crystal, system, method, remark, Mo 3d5/2 core-level binding energy relative to EF (calibrated against one experimental peak) [eV], ΔBE(Mo 3d5/2) vs. the substrate peak [eV]
bare Mo(110), "surface Mo atom (bonded to 10 Mo, and to N of the adsorbate; 0.2 Å above the adsorbate-free surface's top heavy atom; one of 4 alike) beside the adsorbed product of the step Ta(NMe2)5 → Ta(NMe2)4* + NMe2*, coverage 0.89 per nm²", PBEsol ΔSCF on r2SCAN+rVV10 geometries, "its lab check passed, but had no case like this; the product may have lower forms", 227.81, -0.09